CdMg5As2P2 (space group P3m1); r2SCAN+rVV10; ΔH_f -0.65 eV atom⁻¹
NbTaH2Se4 (space group P-6m2); HSE06; calculated band gap 2.06 eV